Calculated properties

Within r²SCAN, TiRuIr6 intermetallic [P4/mmm, no. 123] is found to have a NN Ir–Ir separation of 2.68 angstrom, a nearest-neighbour bond length d(Ru–Ir) of 2.70 angstrom and a nearest-neighbour bond length d(Ti–Ir) of 2.72 angstrom. Within r²SCAN, MgZr3P4 (magnesium zirconium phosphide) [P2/c, no. 13] is found to have an atomic volume of 18.6 A^3/atom. Within r²SCAN, Sc2Rh3Si5 (scandium rhodium silicide) [Ibam, no. 72] is found to have a product of resistivity and electron mean free path along the least favourable axis of 35.8 ×10⁻¹⁶ Ω m². Ca2NiZn4Ga3 intermetallic [P-4m2, no. 115] was studied in r²SCAN, where its reflectivity at 450 nm equals 58 %, its reflectivity at 550 nm equals 60 %, its reflectivity at 633 nm equals 59 % and its reflectivity at 650 nm equals 61 %.